Formula	Symmetry	Functional	Remark	Result
Ba-In-Cu compound BaInCu2	R3m	SevenNet-l3i5 (machine-learned potential)	-	VRH shear modulus G 14.37 GPa; Hill Young's modulus E_H 38.85 GPa; elastic stiffness constant C11 76.05 GPa; elastic stiffness constant C12 36.30 GPa; elastic stiffness constant C13 26.01 GPa; elastic stiffness constant C33 68.17 GPa
Al1 B1 Ga3 P5	R3m	GFN1-xTB (tight binding)	-	VRH shear modulus G 38.66 GPa; Hill Young's modulus E_H 99.91 GPa; elastic stiffness constant C11 129.6 GPa; elastic stiffness constant C12 61.56 GPa; elastic stiffness constant C13 43.88 GPa; elastic stiffness constant C33 164.3 GPa
Nb-Pt compound NbPt3	P4/mmm	PET-MAD-S 1.6 (machine-learned potential)	-	VRH shear modulus G 86.43 GPa; Hill Young's modulus E_H 225.8 GPa; elastic stiffness constant C11 312.4 GPa; elastic stiffness constant C12 94.06 GPa; elastic stiffness constant C13 153.3 GPa; elastic stiffness constant C33 339.6 GPa
hafnium ruthenium carbide (Hf2Ru6C)	Fm-3m	MACE-MPA-0 (machine-learned potential)	-	VRH shear modulus G 90.10 GPa; Hill Young's modulus E_H 240.7 GPa; elastic stiffness constant C11 318.7 GPa; elastic stiffness constant C12 207.7 GPa; elastic stiffness constant C44 124.7 GPa; polycrystalline Poisson's ratio ν (Hill average) 0.336
Mn3Co4Sn	I4/mmm	PET-OMat-S (machine-learned potential)	-	VRH shear modulus G 88.57 GPa; Hill Young's modulus E_H 230.3 GPa; elastic stiffness constant C11 324.9 GPa; elastic stiffness constant C12 92.29 GPa; elastic stiffness constant C13 154.9 GPa; elastic stiffness constant C33 275.9 GPa
magnesium lead sulfide (MgPb2S3)	Immm	PET-OMat-S (machine-learned potential)	-	VRH shear modulus G 29.54 GPa; Hill Young's modulus E_H 75.20 GPa; polycrystalline Poisson's ratio ν (Hill average) 0.273; longitudinal sound speed in the polycrystalline material 3.923 km/s; polycrystalline shear wave velocity 2.192 km/s; Debye temperature from elastic constants 251.6 K
strontium yttrium iron oxide (Sr2YFeO6)	Fm-3m	HSEsol	not the ground state	VRH shear modulus G 76.79 GPa; Hill Young's modulus E_H 199.4 GPa; elastic stiffness constant C11 329.4 GPa; elastic stiffness constant C12 82.30 GPa; elastic stiffness constant C44 55.28 GPa; largest local spin magnetic moment μ_spin 2.683 μB
ordered Sn0.5Ge0.25Si0.25	P-4m2	DFT-LDA	-	VRH shear modulus G 34.22 GPa; Hill Young's modulus E_H 85.99 GPa; elastic stiffness constant C11 109.0 GPa; elastic stiffness constant C12 25.01 GPa; elastic stiffness constant C13 42.90 GPa; elastic stiffness constant C33 90.21 GPa
ordered PbHgS1.5Se0.5	R-3m	PET-OMAD-S (machine-learned potential)	-	VRH shear modulus G 10.16 GPa; Hill Young's modulus E_H 28.94 GPa; elastic stiffness constant C11 78.48 GPa; elastic stiffness constant C12 59.62 GPa; elastic stiffness constant C13 52.26 GPa; elastic stiffness constant C33 85.68 GPa
Cs2Li2SSe	P4mm	PET-MAD-S 1.6 (machine-learned potential)	-	VRH shear modulus G 14.44 GPa; Hill Young's modulus E_H 35.45 GPa; elastic stiffness constant C11 42.12 GPa; elastic stiffness constant C12 11.19 GPa; elastic stiffness constant C13 15.24 GPa; elastic stiffness constant C33 29.33 GPa
ordered Mg0.4Cd0.6S0.6Se0.4	R3m	PET-MAD-S 1.6+D3(BJ) (machine-learned potential)	-	VRH shear modulus G 17.05 GPa; Hill Young's modulus E_H 46.44 GPa; elastic stiffness constant C11 82.57 GPa; elastic stiffness constant C12 43.95 GPa; elastic stiffness constant C13 38.92 GPa; elastic stiffness constant C33 94.44 GPa
Ru-Ga compound Ru8Ga	I4/mmm	SevenNet-l3i5 (machine-learned potential)	-	VRH shear modulus G 67.91 GPa; Hill Young's modulus E_H 189.0 GPa; elastic stiffness constant C11 374.9 GPa; elastic stiffness constant C12 234.3 GPa; elastic stiffness constant C13 261.2 GPa; elastic stiffness constant C33 349.9 GPa
ordered GdCuGe0.5Sn0.5	P-6m2	HSE06 hybrid DFT	-	VRH shear modulus G 53.95 GPa; Hill Young's modulus E_H 132.5 GPa; elastic stiffness constant C11 177.1 GPa; elastic stiffness constant C12 55.13 GPa; elastic stiffness constant C13 49.81 GPa; elastic stiffness constant C33 97.46 GPa
Al3 As2 Sb1	P3m1	PET-MAD-S 1.6 (machine-learned potential)	-	VRH shear modulus G 34.54 GPa; Hill Young's modulus E_H 87.16 GPa; elastic stiffness constant C11 110.8 GPa; elastic stiffness constant C12 38.04 GPa; elastic stiffness constant C13 31.39 GPa; elastic stiffness constant C33 126.1 GPa
ordered GaP0.25As0.75	I-42m	r2SCAN meta-GGA	-	VRH shear modulus G 50.04 GPa; Hill Young's modulus E_H 123.2 GPa; elastic stiffness constant C11 123.5 GPa; elastic stiffness constant C12 52.82 GPa; elastic stiffness constant C13 52.88 GPa
ordered In0.5Al0.5BN2	Pm	PET-MAD-S 1.6 (machine-learned potential)	-	VRH shear modulus G 105.4 GPa; Hill Young's modulus E_H 276.3 GPa; polycrystalline Poisson's ratio ν (Hill average) 0.311; longitudinal sound speed in the polycrystalline material 8.716 km/s; polycrystalline shear wave velocity 4.569 km/s; Debye temperature from elastic constants 730.9 K
Mo2Al	I4/mmm	EAM (force field)	doubtful: it relaxed to a cell whose proportions differ from the given one's by over 8%	VRH shear modulus G 67.41 GPa; Hill Young's modulus E_H 176.5 GPa; elastic stiffness constant C11 252.3 GPa; elastic stiffness constant C12 101.5 GPa; elastic stiffness constant C13 115.1 GPa; elastic stiffness constant C33 220.0 GPa
Ba-Ag-In compound BaAgIn6	P4/mmm	DFT (PBEsol)	-	VRH shear modulus G 20.27 GPa; Hill Young's modulus E_H 53.07 GPa; elastic stiffness constant C11 67.96 GPa; elastic stiffness constant C12 30.52 GPa; elastic stiffness constant C13 35.37 GPa; elastic stiffness constant C33 80.71 GPa
Zr3Pt2	P-3m1	PET-MAD-S 1.6 (machine-learned potential)	doubtful: it relaxed to a cell whose proportions differ from the given one's by over 8%	VRH shear modulus G 13.61 GPa; Hill Young's modulus E_H 39.55 GPa; elastic stiffness constant C11 171.2 GPa; elastic stiffness constant C12 137.7 GPa; elastic stiffness constant C13 116.5 GPa; elastic stiffness constant C33 188.7 GPa
platinum nickel boride (PtNiB2)	Pmn21	PET-OMat-S (machine-learned potential)	-	VRH shear modulus G 57.02 GPa; Hill Young's modulus E_H 156.4 GPa; polycrystalline Poisson's ratio ν (Hill average) 0.372; longitudinal sound speed in the polycrystalline material 4.885 km/s; polycrystalline shear wave velocity 2.206 km/s; Debye temperature from elastic constants 346.6 K
Ti-In compound Ti7In	Fm-3m	PET-MAD-S 1.6 (machine-learned potential)	-	VRH shear modulus G 50.43 GPa; Hill Young's modulus E_H 129.8 GPa; elastic stiffness constant C11 139.9 GPa; elastic stiffness constant C12 82.05 GPa; elastic stiffness constant C44 73.18 GPa; polycrystalline Poisson's ratio ν (Hill average) 0.286
silver mercury gallium sulfide (AgHg2GaS4)	I-42m	DFT (PBEsol)	-	VRH shear modulus G 18.31 GPa; Hill Young's modulus E_H 50.26 GPa; elastic stiffness constant C11 81.25 GPa; elastic stiffness constant C12 59.14 GPa; elastic stiffness constant C13 58.25 GPa; elastic stiffness constant C33 77.21 GPa
lithium thallium sulfide (LiTlS)	P3m1	PET-OMat-S (machine-learned potential)	-	VRH shear modulus G 5.31 GPa; Hill Young's modulus E_H 14.27 GPa; elastic stiffness constant C11 39.88 GPa; elastic stiffness constant C12 16.21 GPa; elastic stiffness constant C13 2.40 GPa; elastic stiffness constant C33 24.26 GPa
Cd3Sn3S4Se2	P3m1	DFT (PBEsol)	-	VRH shear modulus G 28.72 GPa; Hill Young's modulus E_H 75.62 GPa; elastic stiffness constant C11 103.2 GPa; elastic stiffness constant C12 48.48 GPa; elastic stiffness constant C13 53.70 GPa; elastic stiffness constant C33 99.10 GPa